Computed values

According to PBEsol, Ti diffusion along the Ir(111)/O-terminated α-quartz SiO2(0001) coincidence interface (surface cell ratio 13:4, misorientation 13.9°, ε1 = -0.4% and ε2 = -0.4% in SiO2) (remark: the same calculation in r2SCAN missed its lab check; an idealized interface) has a migration energy of the Ti–vacancy pair on Ir sites along [-101] of 2.81 eV, a migration energy of the Ti–vacancy pair on Ir sites along [1-21] of 2.81 eV, a Ti interstitial(cy) migration barrier along [-101] of 1.96 eV and a Ti interstitial(cy) migration barrier along [1-21] of 1.96 eV.